- Sn2SeTe (Pmmn): HSE06 electronic density of states near the Fermi level (within about 0.2 eV) 0.092 states/eV per atom
- GeSnS₄ (I-4): PBEsol on HSE06 bands + spin-orbit coupling directionally averaged electron mobility at room temperature 78.56 cm²/(V s), ab-plane electron mobility μe at room temperature 83.75 cm²/(V s), c-axis component of the electron mobility tensor at room temperature 68.19 cm²/(V s), p-type carrier mobility at room temperature (orientational average) 17.01 cm²/(V s), hole mobility within the (001) plane at room temperature 14.60 cm²/(V s), out-of-plane (c-axis) hole mobility at room temperature 21.84 cm²/(V s)